Calculated properties

| formula | space group | method | magnetic moment per atom [μB per atom] |
|---|---|---|---|
| CoP | Pnma | r2SCAN | 0.14 |
| Rb₃Mg₂USe₆ | C2/m | r2SCAN+rVV10 | 0.00 |
| ZrTi₂Nb | P4/mmm | r2SCAN | 0.00 |
| Ti₄NbIn₅ | P4/mmm | r2SCAN | 0.00 |